Li2Be(CO3)2 (P1) by r2SCAN -> magnetic moment per atom 0.00 μ_B/atom
Ti2MnAl (F-43m) by PBEsol -> maximum local magnetic moment 2.11 μB, magnetization 0.00 T, abs(P(EF)) 99 %